{"compound": "L12-ordered Pt3Ni", "method": "LAK", "remark": "not the ground state; doubtful: it includes the strain energy of another functional's geometry", "ΔH_mix from the Fm-3m end members Ni and Pt [meV per atom]": -122.7}